Relaxed structures from a DFT study of Ta on Pt's site at the 1/2⟨110⟩ 60° dislocation in Pt (Fm-3m)

They can include metastable forms and reference structures, such as a clean host or a free molecule. Learned potentials proposed many of the starting structures, and made any amorphous part.

The defect in the dipole's cell (Pt629Ta), relaxed in PBEsol with the first 429 atoms held:
630
Lattice="42.2779 0 -0.6929 1.1936 27.1104 0.6847 0 0 8.3149" pbc="T T T"
Pt 40.86 10.074 -0.264
Pt 42.398 12.442 -0.335
Pt 39.259 14.587 -0.259
Pt 14.929 1.365 -0.198
Pt 25.012 7.633 -0.173
Pt 39.349 7.726 -0.17
Pt 36.134 9.88 -0.16
Pt 37.696 12.225 -0.211
Pt 41.211 3.319 -0.053
Pt 37.839 5.403 -0.083
Pt 29.799 7.508 -0.136
Pt 34.577 7.553 -0.115
Pt 31.403 9.778 -0.118
Pt 26.667 9.852 -0.117
Pt 28.278 12.093 -0.078
Pt 32.986 12.081 -0.124
Pt 39.685 1.034 0.012
Pt 23.578 12.271 -0.046
Pt 20.491 14.74 0.061
Pt 6.497 8.136 0.16
Pt 19.104 19.406 0.208
Pt 3.283 10.302 0.276
Pt 1.832 7.935 0.397
Pt 19.376 26.111 0.375
Pt 3.902 3.552 0.641
Pt 0.425 5.613 0.55
Pt 2.385 1.282 0.67
Pt 5.384 5.79 0.67
Pt 7.409 1.505 0.841
Pt 42.799 23.824 0.782
Pt 41.306 21.53 0.872
Pt 17.409 1.259 1.143
Pt 40.049 12.33 1.115
Pt 41.607 14.702 1.062
Pt 12.444 1.446 1.191
Pt 19.124 3.394 1.151
Pt 9.064 3.68 1.159
Pt 20.866 5.542 1.173
Pt 15.929 5.752 1.247
Pt 27.405 7.556 1.227
Pt 22.625 7.728 1.214
Pt 41.734 7.829 1.162
Pt 38.498 9.97 1.181
Pt 35.341 12.139 1.224
Pt 36.91 14.479 1.191
Pt 14.135 3.605 1.255
Pt 35.419 5.313 1.308
Pt 40.266 5.507 1.277
Pt 10.762 5.854 1.346
Pt 32.19 7.507 1.269
Pt 36.963 7.631 1.253
Pt 17.899 7.949 1.26
Pt 13.284 8.148 1.343
Pt 29.034 9.793 1.27
Pt 33.769 9.811 1.255
Pt 24.306 9.941 1.27
Pt 19.616 10.17 1.302
Pt 30.632 12.061 1.289
Pt 25.925 12.167 1.324
Pt 42.171 1.156 1.377
Pt 38.747 3.204 1.353
Pt 8.763 8.133 1.436
Pt 14.958 10.408 1.369
Pt 21.236 12.392 1.36
Pt 16.558 12.638 1.411
Pt 22.828 14.614 1.423
Pt 2.049 26.11 1.411
Pt 7.009 26.345 1.436
Pt 10.299 10.499 1.458
Pt 11.866 12.784 1.473
Pt 18.149 14.861 1.467
Pt 13.451 15.044 1.499
Pt 8.742 15.061 1.545
Pt 19.773 17.083 1.526
Pt 15.062 17.283 1.539
Pt 10.327 17.362 1.539
Pt 7.154 19.589 1.536
Pt 3.893 21.74 1.505
Pt 8.726 21.892 1.52
Pt 5.439 24.047 1.453
Pt 5.625 10.413 1.583
Pt 7.17 12.741 1.56
Pt 4.032 14.919 1.631
Pt 5.595 17.263 1.58
Pt 2.381 19.417 1.591
Pt 16.719 19.502 1.596
Pt 11.931 19.631 1.558
Pt 13.566 21.857 1.617
Pt 10.327 24.161 1.561
Pt 4.186 8.041 1.68
Pt 0.937 10.184 1.742
Pt 2.468 12.557 1.679
Pt 0.869 17.07 1.684
Pt 18.426 21.693 1.653
Pt 15.229 24.049 1.711
Pt 11.971 26.372 1.709
Pt 16.908 26.219 1.792
Pt 2.878 5.714 1.933
Pt 1.406 3.435 2.005
Pt 4.893 1.414 2.082
Pt 41.839 25.987 2.124
Pt 6.46 3.672 2.175
Pt 42.273 19.314 2.337
Pt 42.398 12.442 2.437
Pt 40.791 16.959 2.449
Pt 9.943 1.492 2.474
Pt 40.859 10.074 2.507
Pt 39.259 14.587 2.513
Pt 14.929 1.365 2.573
Pt 16.637 3.508 2.587
Pt 18.411 5.65 2.59
Pt 8.079 5.824 2.644
Pt 29.799 7.508 2.636
Pt 25.012 7.633 2.599
Pt 39.349 7.726 2.602
Pt 20.252 7.835 2.617
Pt 36.134 9.88 2.612
Pt 32.986 12.081 2.648
Pt 37.696 12.225 2.561
Pt 41.211 3.319 2.719
Pt 11.615 3.668 2.662
Pt 37.839 5.403 2.688
Pt 13.394 5.828 2.683
Pt 34.577 7.553 2.657
Pt 15.576 8.061 2.684
Pt 31.403 9.778 2.654
Pt 26.667 9.852 2.654
Pt 21.955 10.049 2.667
Pt 17.285 10.295 2.717
Pt 28.278 12.093 2.694
Pt 23.578 12.271 2.726
Pt 39.685 1.034 2.783
Pt 11.017 8.177 2.773
Pt 12.629 10.482 2.798
Pt 18.898 12.518 2.77
Pt 14.214 12.732 2.826
Pt 20.491 14.74 2.833
Pt 2.986 23.939 2.84
Pt 4.534 26.236 2.789
Pt 6.497 8.136 2.932
Pt 7.97 10.47 2.898
Pt 9.519 12.784 2.899
Pt 15.803 14.967 2.87
Pt 11.096 15.078 2.904
Pt 17.423 17.193 2.923
Pt 7.96 17.331 2.938
Pt 12.695 17.344 2.923
Pt 4.767 19.512 2.939
Pt 9.541 19.634 2.925
Pt 1.466 21.637 2.916
Pt 6.312 21.83 2.886
Pt 11.142 21.902 2.95
Pt 7.883 24.131 2.87
Pt 9.486 26.403 2.935
Pt 3.283 10.302 3.048
Pt 4.817 12.664 3.001
Pt 6.387 15.004 2.968
Pt 3.231 17.173 3.01
Pt 19.104 19.406 2.98
Pt 14.325 19.58 2.967
Pt 15.994 21.783 3.035
Pt 12.779 24.121 3.044
Pt 1.679 14.814 3.077
Pt 17.681 23.958 3.103
Pt 19.376 26.111 3.147
Pt 1.832 7.935 3.169
Pt 14.443 26.308 3.173
Pt 0.425 5.613 3.322
Pt 2.385 1.282 3.441
Pt 3.902 3.552 3.412
Pt 5.385 5.79 3.442
Pt 7.409 1.505 3.613
Pt 41.306 21.53 3.643
Pt 42.799 23.824 3.553
Pt 41.607 14.702 3.833
Pt 17.409 1.259 3.915
Pt 19.124 3.394 3.923
Pt 9.064 3.68 3.931
Pt 20.866 5.543 3.944
Pt 41.734 7.829 3.933
Pt 40.049 12.33 3.886
Pt 12.444 1.446 3.963
Pt 14.135 3.605 4.027
Pt 40.266 5.507 4.048
Pt 15.929 5.752 4.018
Pt 32.19 7.507 4.04
Pt 27.405 7.556 3.998
Pt 36.963 7.631 4.025
Pt 22.625 7.728 3.986
Pt 17.9 7.949 4.032
Pt 29.034 9.793 4.042
Pt 33.769 9.811 4.026
Pt 24.306 9.941 4.042
Pt 38.498 9.97 3.953
Pt 35.341 12.139 3.996
Pt 36.91 14.479 3.962
Pt 42.171 1.156 4.149
Pt 38.747 3.204 4.125
Pt 35.419 5.313 4.079
Pt 10.763 5.854 4.118
Pt 13.284 8.148 4.114
Pt 19.616 10.17 4.074
Pt 14.958 10.408 4.14
Pt 30.632 12.061 4.061
Pt 25.925 12.167 4.095
Pt 21.236 12.392 4.132
Pt 8.763 8.133 4.208
Pt 10.299 10.499 4.23
Pt 16.558 12.638 4.183
Pt 11.866 12.784 4.245
Pt 22.828 14.614 4.195
Pt 18.149 14.861 4.239
Pt 5.439 24.047 4.225
Pt 2.049 26.11 4.182
Pt 7.009 26.345 4.208
Pt 7.17 12.741 4.331
Pt 13.451 15.044 4.271
Pt 8.742 15.061 4.316
Pt 19.773 17.083 4.298
Pt 15.062 17.283 4.311
Pt 10.327 17.362 4.311
Pt 7.153 19.589 4.308
Pt 11.931 19.631 4.33
Pt 3.893 21.74 4.277
Pt 8.726 21.892 4.292
Pt 10.327 24.161 4.332
Pt 5.625 10.413 4.355
Pt 2.468 12.557 4.45
Pt 4.032 14.919 4.403
Pt 5.595 17.263 4.352
Pt 2.381 19.417 4.362
Pt 16.719 19.502 4.367
Pt 18.426 21.693 4.425
Pt 13.566 21.857 4.389
Pt 4.186 8.041 4.452
Pt 0.937 10.184 4.514
Pt 0.869 17.07 4.456
Pt 15.229 24.049 4.482
Pt 11.971 26.372 4.48
Pt 16.908 26.219 4.564
Pt 2.878 5.714 4.705
Pt 1.406 3.435 4.777
Pt 4.894 1.414 4.854
Pt 6.46 3.672 4.947
Pt 41.839 25.987 4.895
Pt 42.273 19.314 5.109
Pt 9.943 1.492 5.246
Pt 42.398 12.442 5.208
Pt 40.791 16.959 5.22
Pt 14.929 1.365 5.345
Pt 40.859 10.074 5.279
Pt 37.696 12.225 5.332
Pt 39.259 14.587 5.284
Pt 16.638 3.508 5.359
Pt 11.615 3.668 5.433
Pt 18.412 5.65 5.362
Pt 8.079 5.824 5.416
Pt 29.799 7.508 5.408
Pt 25.012 7.633 5.37
Pt 34.577 7.553 5.428
Pt 39.349 7.726 5.373
Pt 20.252 7.835 5.389
Pt 31.403 9.778 5.425
Pt 26.667 9.852 5.426
Pt 36.134 9.88 5.384
Pt 21.955 10.049 5.439
Pt 32.986 12.081 5.419
Pt 41.211 3.319 5.491
Pt 37.839 5.403 5.46
Pt 13.394 5.828 5.455
Pt 15.576 8.061 5.456
Pt 11.017 8.177 5.545
Pt 17.285 10.295 5.489
Pt 28.278 12.093 5.466
Pt 23.578 12.271 5.498
Pt 18.898 12.518 5.542
Pt 39.685 1.034 5.555
Pt 12.629 10.482 5.569
Pt 14.214 12.732 5.597
Pt 20.491 14.74 5.604
Pt 15.803 14.967 5.641
Pt 2.986 23.939 5.612
Pt 7.883 24.131 5.642
Pt 4.534 26.236 5.56
Pt 6.497 8.136 5.703
Pt 7.97 10.47 5.67
Pt 9.519 12.784 5.67
Pt 6.387 15.004 5.739
Pt 11.096 15.078 5.675
Pt 17.423 17.193 5.695
Pt 7.96 17.331 5.71
Pt 12.695 17.344 5.695
Pt 4.767 19.512 5.711
Pt 9.541 19.634 5.697
Pt 14.325 19.58 5.739
Pt 1.465 21.637 5.688
Pt 6.312 21.83 5.658
Pt 11.142 21.902 5.722
Pt 9.486 26.403 5.706
Pt 3.283 10.302 5.819
Pt 4.817 12.664 5.772
Pt 1.679 14.814 5.848
Pt 3.231 17.173 5.782
Pt 19.104 19.406 5.751
Pt 15.994 21.783 5.807
Pt 12.779 24.121 5.815
Pt 1.832 7.935 5.94
Pt 17.68 23.958 5.875
Pt 19.376 26.111 5.919
Pt 14.443 26.308 5.944
Pt 0.425 5.613 6.093
Pt 2.385 1.282 6.213
Pt 3.902 3.552 6.184
Pt 5.385 5.79 6.213
Pt 42.799 23.824 6.325
Pt 7.409 1.505 6.384
Pt 41.306 21.53 6.415
Pt 41.607 14.702 6.605
Pt 17.409 1.259 6.687
Pt 12.444 1.446 6.735
Pt 19.124 3.394 6.695
Pt 9.064 3.68 6.702
Pt 20.866 5.543 6.716
Pt 41.734 7.829 6.705
Pt 38.498 9.97 6.725
Pt 40.049 12.33 6.658
Pt 36.91 14.479 6.734
Pt 14.135 3.605 6.798
Pt 40.266 5.507 6.82
Pt 15.929 5.752 6.79
Pt 32.19 7.507 6.812
Pt 27.405 7.556 6.77
Pt 36.963 7.631 6.797
Pt 22.625 7.728 6.758
Pt 17.9 7.949 6.803
Pt 29.034 9.793 6.814
Pt 33.769 9.811 6.798
Pt 24.306 9.941 6.814
Pt 19.616 10.17 6.846
Pt 30.632 12.061 6.832
Pt 35.341 12.139 6.768
Pt 42.171 1.156 6.921
Pt 38.747 3.204 6.897
Pt 35.419 5.313 6.851
Pt 10.762 5.854 6.889
Pt 13.284 8.148 6.886
Pt 14.958 10.408 6.912
Pt 25.925 12.167 6.867
Pt 21.236 12.392 6.904
Pt 8.763 8.133 6.98
Pt 10.299 10.499 7.002
Pt 16.558 12.638 6.954
Pt 11.866 12.784 7.017
Pt 22.828 14.614 6.966
Pt 18.149 14.861 7.011
Pt 13.451 15.044 7.042
Pt 3.893 21.74 7.048
Pt 5.439 24.047 6.996
Pt 2.049 26.11 6.954
Pt 7.009 26.345 6.979
Pt 5.625 10.413 7.126
Pt 7.17 12.741 7.103
Pt 8.742 15.061 7.088
Pt 19.773 17.083 7.07
Pt 5.595 17.263 7.123
Pt 15.062 17.283 7.083
Pt 10.327 17.362 7.083
Pt 2.381 19.417 7.134
Pt 16.719 19.502 7.139
Pt 7.153 19.589 7.08
Pt 11.931 19.631 7.101
Pt 8.726 21.892 7.063
Pt 10.327 24.161 7.104
Pt 4.186 8.041 7.224
Pt 2.468 12.557 7.222
Pt 4.032 14.919 7.174
Pt 0.869 17.07 7.227
Pt 18.426 21.693 7.196
Pt 13.566 21.857 7.16
Pt 0.937 10.184 7.286
Pt 15.229 24.049 7.254
Pt 16.908 26.219 7.336
Pt 11.971 26.372 7.252
Pt 1.406 3.435 7.549
Pt 2.878 5.714 7.477
Pt 4.893 1.414 7.625
Pt 6.46 3.672 7.718
Pt 41.839 25.987 7.667
Pt 42.273 19.314 7.88
Pt 9.943 1.492 8.018
Pt 40.791 16.959 7.992
Pt 16.637 3.508 8.131
Pt 18.411 5.65 8.134
Pt 11.615 3.668 8.205
Pt 8.079 5.824 8.187
Pt 13.393 5.828 8.227
Pt 20.252 7.835 8.16
Pt 15.576 8.061 8.227
Pt 21.955 10.049 8.211
Pt 11.017 8.177 8.317
Pt 17.285 10.295 8.261
Pt 12.629 10.482 8.341
Pt 18.898 12.518 8.314
Pt 4.533 26.236 8.332
Pt 7.97 10.47 8.442
Pt 14.214 12.732 8.369
Pt 9.519 12.784 8.442
Pt 15.803 14.967 8.413
Pt 11.096 15.078 8.447
Pt 6.312 21.83 8.429
Pt 2.986 23.939 8.384
Pt 7.883 24.131 8.414
Pt 4.817 12.664 8.544
Pt 6.387 15.004 8.511
Pt 17.423 17.193 8.467
Pt 7.96 17.331 8.482
Pt 12.695 17.344 8.467
Pt 4.767 19.512 8.483
Pt 9.541 19.634 8.468
Pt 14.325 19.58 8.511
Pt 1.465 21.637 8.46
Pt 11.142 21.902 8.493
Pt 9.485 26.403 8.478
Pt 1.679 14.814 8.62
Pt 3.231 17.173 8.554
Pt 15.994 21.783 8.578
Pt 17.68 23.958 8.647
Pt 12.779 24.121 8.587
Pt 14.443 26.308 8.716
Pt 24.833 0.91 -0.358
Pt 29.758 0.774 -0.298
Pt 19.889 1.138 -0.294
Pt 26.5 3.088 -0.284
Pt 28.162 5.282 -0.196
Pt 23.303 5.441 -0.229
Pt 31.404 2.987 -0.147
Pt 33.005 5.253 -0.099
Pt 29.862 14.348 -0.052
Pt 34.56 14.403 -0.139
Pt 34.721 0.799 -0.028
Pt 36.298 3.096 -0.032
Pt 25.167 14.496 0.011
Pt 31.43 16.631 -0.037
Pt 32.96 19.002 -0.012
Pt 26.763 16.725 0.056
Pt 22.11 16.964 0.121
Pt 28.436 18.972 0.084
Pt 31.05 21.272 0.104
Pt 23.827 19.189 0.166
Pt 25.829 21.392 0.183
Pt 20.871 21.593 0.249
Pt 27.657 23.516 0.171
Pt 32.632 23.471 0.243
Pt 29.309 25.674 0.234
Pt 22.618 23.739 0.27
Pt 24.336 25.869 0.284
Pt 34.292 25.647 0.538
Pt 36.324 21.366 0.692
Pt 39.345 25.861 0.746
Pt 37.822 23.595 0.755
Pt 27.284 0.841 1.039
Pt 39.897 19.209 1.019
Pt 22.363 1.015 1.051
Pt 28.945 3.026 1.147
Pt 24.048 3.174 1.096
Pt 38.445 16.842 1.144
Pt 32.244 0.749 1.241
Pt 30.587 5.239 1.241
Pt 25.732 5.357 1.16
Pt 33.85 3.013 1.316
Pt 32.212 14.353 1.294
Pt 33.76 16.675 1.294
Pt 35.23 19.019 1.261
Pt 37.199 0.906 1.4
Pt 27.51 14.398 1.368
Pt 29.094 16.634 1.398
Pt 30.692 18.935 1.434
Pt 24.438 16.842 1.478
Pt 26.147 19.076 1.515
Pt 28.356 21.282 1.532
Pt 33.653 21.33 1.547
Pt 30.129 23.448 1.52
Pt 21.476 19.3 1.578
Pt 23.323 21.488 1.607
Pt 25.097 23.624 1.616
Pt 26.826 25.757 1.631
Pt 20.135 23.853 1.693
Pt 31.78 25.664 1.712
Pt 21.849 25.992 1.714
Pt 35.263 23.49 1.969
Pt 36.837 25.732 2.089
Pt 38.849 21.43 2.239
Pt 40.326 23.708 2.182
Pt 24.829 0.908 2.412
Pt 29.751 0.781 2.474
Pt 19.887 1.138 2.478
Pt 26.488 3.111 2.488
Pt 21.594 3.277 2.501
Pt 23.303 5.441 2.544
Pt 37.543 19.103 2.51
Pt 31.402 2.986 2.624
Pt 28.163 5.287 2.576
Pt 34.559 14.405 2.632
Pt 36.103 16.736 2.609
Pt 34.725 0.8 2.743
Pt 36.295 3.096 2.738
Pt 33.005 5.251 2.671
Pt 29.862 14.343 2.72
Pt 31.432 16.625 2.734
Pt 25.166 14.497 2.783
Pt 26.762 16.722 2.828
Pt 32.957 19.014 2.755
Pt 22.11 16.964 2.893
Pt 28.431 18.963 2.86
Pt 23.827 19.189 2.938
Pt 30.981 21.276 2.888
Pt 25.809 21.385 2.955
Pt 20.861 21.59 3.023
Pt 27.618 23.517 2.957
Pt 32.655 23.473 3.024
Pt 22.592 23.739 3.043
Pt 29.298 25.686 3.017
Pt 24.331 25.865 3.055
Pt 34.322 25.647 3.316
Pt 36.337 21.366 3.462
Pt 37.844 23.597 3.525
Pt 39.353 25.864 3.519
Pt 27.28 0.848 3.795
Pt 22.363 1.015 3.82
Pt 39.897 19.21 3.792
Pt 28.948 3.027 3.917
Pt 24.049 3.174 3.87
Pt 25.732 5.357 3.936
Pt 38.445 16.842 3.916
Pt 32.25 0.753 4.012
Pt 30.588 5.24 4.013
Pt 35.23 19.021 4.029
Pt 33.852 3.015 4.088
Pt 27.51 14.398 4.14
Pt 32.212 14.354 4.066
Pt 33.759 16.678 4.065
Pt 37.199 0.906 4.173
Pt 29.095 16.635 4.17
Pt 30.697 18.935 4.192
Pt 24.438 16.842 4.251
Pt 26.147 19.076 4.291
Pt 28.366 21.287 4.289
Pt 33.661 21.336 4.317
Pt 21.477 19.301 4.351
Pt 23.326 21.489 4.378
Pt 30.131 23.471 4.375
Pt 25.098 23.625 4.381
Pt 26.828 25.754 4.411
Pt 20.136 23.853 4.47
Pt 31.795 25.674 4.468
Pt 21.85 25.991 4.488
Pt 35.284 23.487 4.741
Pt 36.838 25.732 4.862
Pt 38.846 21.431 5.014
Pt 40.327 23.707 4.957
Pt 29.762 0.782 5.245
Pt 24.832 0.911 5.182
Pt 19.889 1.138 5.25
Pt 26.501 3.089 5.263
Pt 21.595 3.277 5.272
Pt 28.163 5.282 5.348
Pt 23.303 5.441 5.316
Pt 37.543 19.103 5.28
Pt 31.408 2.989 5.396
Pt 33.005 5.254 5.442
Pt 34.56 14.404 5.403
Pt 36.103 16.735 5.38
Pt 34.722 0.8 5.516
Pt 36.299 3.096 5.509
Pt 29.862 14.348 5.493
Pt 31.431 16.632 5.506
Pt 32.962 19.009 5.521
Pt 25.167 14.497 5.554
Pt 26.764 16.726 5.6
Pt 28.437 18.972 5.633
Pt 22.109 16.964 5.664
Pt 23.827 19.19 5.71
Pt 31.014 21.279 5.662
Pt 25.838 21.396 5.723
Pt 27.675 23.519 5.741
Pt 20.873 21.594 5.795
Pt 32.613 23.47 5.803
Pt 22.62 23.74 5.816
Pt 29.317 25.679 5.804
Pt 24.337 25.87 5.825
Pt 34.294 25.642 6.086
Pt 36.326 21.362 6.237
Pt 37.823 23.594 6.302
Pt 39.344 25.86 6.291
Pt 27.295 0.822 6.574
Pt 22.366 1.017 6.593
Pt 24.052 3.173 6.64
Pt 39.896 19.21 6.563
Pt 28.951 3.021 6.689
Pt 25.735 5.352 6.705
Pt 38.445 16.842 6.687
Pt 32.256 0.763 6.786
Pt 30.588 5.24 6.784
Pt 32.212 14.355 6.837
Pt 33.76 16.673 6.836
Pt 35.231 19.01 6.802
Pt 37.196 0.904 6.944
Pt 33.862 3.026 6.86
Pt 27.511 14.401 6.912
Pt 29.097 16.643 6.942
Pt 24.437 16.839 7.022
Pt 30.706 18.943 6.967
Pt 26.144 19.076 7.06
Pt 21.477 19.302 7.122
Pt 28.407 21.297 7.07
Pt 33.659 21.313 7.079
Pt 23.343 21.491 7.149
Ta 30.116 23.416 7.121
Pt 25.131 23.627 7.153
Pt 20.143 23.854 7.239
Pt 31.744 25.642 7.238
Pt 26.817 25.767 7.179
Pt 21.854 25.992 7.258
Pt 35.242 23.486 7.509
Pt 36.822 25.729 7.632
Pt 40.322 23.707 7.727
Pt 38.843 21.431 7.784
Pt 21.595 3.277 8.043
Pt 37.542 19.103 8.054
Pt 36.103 16.734 8.153
